DFT results

r²SCAN run on Ti3CuIn (space group C2/m) finished: In NQCC (absolute value) = 220 MHz, maximum indium nuclear quadrupole resonance (NQR) frequency = 35.4 MHz
r²SCAN run on LiBaB3S6 (space group Cc) finished: Ba NQCC (absolute value) = 23.8 MHz, maximum barium nuclear quadrupole resonance (NQR) frequency = 13.2 MHz
r²SCAN run on Ni2ZnAl2 (space group P4/mbm) finished: Zn NQCC (absolute value) = 25.1 MHz, maximum zinc nuclear quadrupole resonance (NQR) frequency = 7.53 MHz, main component Vzz of the EFG tensor at Al = 2.11 ×10²¹ V/m², η of the EFG at Al = 0.60, Al NQCC (absolute value) = 7.49 MHz, maximum aluminum nuclear quadrupole resonance (NQR) frequency = 2.12 MHz
r²SCAN run on Ca2Pd2Bi (space group Immm) finished: Pd NQCC (absolute value) = 205 MHz, maximum palladium nuclear quadrupole resonance (NQR) frequency = 60.2 MHz, main component Vzz of the EFG tensor at Bi = -26.2 ×10²¹ V/m², η of the EFG at Bi = 0.47, Bi NQCC (absolute value) = 267 MHz, maximum bismuth nuclear quadrupole resonance (NQR) frequency = 43.8 MHz
r2SCAN+rVV10 run on RbKAsH (space group Cm) finished: K NQCC (absolute value) = 2.01 MHz, maximum potassium nuclear quadrupole resonance (NQR) frequency = 1.01 MHz, main component Vzz of the EFG tensor at As = 26.9 ×10²¹ V/m², η of the EFG at As = 0.03, As NQCC (absolute value) = 202 MHz, maximum arsenic nuclear quadrupole resonance (NQR) frequency = 101 MHz
r²SCAN run on MgAg3Zn2 (space group P4/mmm) finished: Zn NQCC (absolute value) = 0.487 MHz, maximum zinc nuclear quadrupole resonance (NQR) frequency = 0.146 MHz
r²SCAN run on TiTaC2 (space group R-3m) finished: Ta NQCC (absolute value) = 154 MHz, maximum tantalum nuclear quadrupole resonance (NQR) frequency = 33.0 MHz, main component Vzz of the EFG tensor at C = 0.05 ×10²¹ V/m², η of the EFG at C = 0.00
r²SCAN run on ZrTa3Ni2 (space group Fmm2) finished: Ni NQCC (absolute value) = 11.4 MHz, maximum nickel nuclear quadrupole resonance (NQR) frequency = 5.78 MHz
r²SCAN run on HfTiCAs (space group P63mc) finished: Ti NQCC (absolute value) = 5.46 MHz, maximum titanium nuclear quadrupole resonance (NQR) frequency = 1.17 MHz, main component Vzz of the EFG tensor at C = 0.19 ×10²¹ V/m², η of the EFG at C = 0.00, main component Vzz of the EFG tensor at As = -5.00 ×10²¹ V/m², η of the EFG at As = 0.00
r²SCAN run on NaMoSbO5 (space group P21/c) finished: Mo NQCC (absolute value) = 1.74 MHz, maximum molybdenum nuclear quadrupole resonance (NQR) frequency = 0.486 MHz, main component Vzz of the EFG tensor at Sb = -39.8 ×10²¹ V/m², η of the EFG at Sb = 0.58, Sb NQCC (absolute value) = 522 MHz, maximum antimony nuclear quadrupole resonance (NQR) frequency = 148 MHz
r²SCAN run on La2Pd4GaSb3 (space group P-4m2) finished: Ga NQCC (absolute value) = 26.4 MHz, maximum gallium nuclear quadrupole resonance (NQR) frequency = 13.2 MHz
r²SCAN run on MgZrP (space group P4/nmm) finished: Zr NQCC (absolute value) = 2.25 MHz, maximum zirconium nuclear quadrupole resonance (NQR) frequency = 0.676 MHz, main component Vzz of the EFG tensor at P = -2.58 ×10²¹ V/m², η of the EFG at P = 0.00